compound	symmetry	system	theory	remark	specific surface energy [J/m^2]	experiment
BiMn	P63/mmc	(11-20) surface plane, 6.3 Å thick film	PET-OMat-S (machine-learned potential)	-	0.76	-
FeCoB2	I-4m2	(100) surface, 5.8 Å film	DFT (r2SCAN)	doubtful: it includes the strain energy of another functional's geometry	3.32	-
HfPtGe2	Pmn21	(100) surface, 7.6 Å film	PET-OMAD-S (machine-learned potential)	-	1.45	-
NiPdGe2	Pmc21	(010) surface plane, 12.0 Å thick film	DFT (r2SCAN)	doubtful: it includes the strain energy of another functional's geometry	1.58	-
cotunnite (PbCl2)	Pnma	(010) surface plane, 9.0 Å thick film	DFT (PBE)	doubtful: it includes the strain energy of another functional's geometry	0.06	-
NiFeB2	Pmn21	(100) surface plane, 7.7 Å thick film	PET-MAD-S 1.6 (machine-learned potential)	-	3.07	-
CuPt-ordered InAlP2	R3m	(11-20) surface, 8.1 Å film	MACE-MPA-0 (machine-learned potential)	-	0.65	-
LuReNiAl	F-43m	(110) surface, 6.7 Å film	PET-OMat-S (machine-learned potential)	-	1.33	-
NbTaN	P4/nmm	(100) surface plane, 4.7 Å thick film	DFT (PBE)	-	2.42	-
NiFeMn	P3m1	(11-20) surface plane, 4.9 Å thick film	DFT (LDA)	doubtful: it includes the strain energy of another functional's geometry	3.74	-
AlGaAsSb	R3m	(11-20) surface plane, 6.4 Å thick film	PET-OMAD-S (machine-learned potential)	-	0.58	-
InAlN2	P3m1	(11-20) surface, 8.3 Å film	DFT (PBEsol)	-	1.48	-
C40 NbSi2	P6422	(0001) surface, 4.4 Å film	DFT (PBE)	-	2.11	-
Ta	Pm-3n	(001) surface plane, 5.9 Å thick film	revPBE	doubtful: it includes the strain energy of another functional's geometry	2.62	Ta (phase not stated): mean surface energy 2.5 J/m² (at melting point)
TaHf2C3	P-3m1	(10-10) surface plane, 8.3 Å thick film	DFT (PBEsol)	-	3.92	-
CuCo	P-6m2	(11-20) surface plane, 7.4 Å thick film	DFT (PBE)	doubtful: it includes the strain energy of another functional's geometry	2.41	-